RPBE gives a single Cu adatom on Cu(111) with Sn in a quarter of its top layer (remark: not checked against measurements; the added element's arrangement is assumed) a hopping diffusion barrier E_hop along the lowest-barrier direction of 0.337 eV and an adatom–substrate atom exchange barrier of 0.820 eV.